Calculated properties

Compound, Space group, System, Functional, Result
LiNbS₃, "R3c, no. 161", -, MACE-MPA-0+D3(BJ) (machine-learned potential), wavenumber of the lowest-lying optical phonon at the Brillouin zone centre (negative if imaginary) 50.33 1/cm
GaSe, -, "sheet, +1.6% biaxial strain in its plane", DFT (PBEsol), wavenumber of the lowest-lying optical phonon at the Brillouin zone centre (negative if imaginary) 53.25 1/cm
δ-WN, P-6m2, -, DFT (PBE), wavenumber of the lowest-lying optical phonon at the Brillouin zone centre (negative if imaginary) 453.9 1/cm
Sn3MgO4, Amm2, -, PBE+D3(BJ), wavenumber of the lowest-lying optical phonon at the Brillouin zone centre (negative if imaginary) 76.94 1/cm; mean electronic dielectric constant ε_∞ 6.446
indium monotelluride, "P6̄m2, no. 187", -1.5% equibiaxial strain in (0001), PBE+D3(BJ), wavenumber of the lowest-lying optical phonon at the Brillouin zone centre (negative if imaginary) 19.47 1/cm
delta-hafnium nitride, -, +2.4% equibiaxial strain in (001), DFT (PBEsol), wavenumber of the lowest-lying optical phonon at the Brillouin zone centre (negative if imaginary) 441.4 1/cm
SnSi₂GeO₈, "C2, no. 5", +1.2% uniaxial strain parallel to [010], PET-OMat-S (machine-learned potential), wavenumber of the lowest-lying optical phonon at the Brillouin zone centre (negative if imaginary) 74.51 1/cm
Cd2ZnTe3, I-4m2, -3% uniaxial strain along [001], bond-order (force field), wavenumber of the lowest-lying optical phonon at the Brillouin zone centre (negative if imaginary) 60.80 1/cm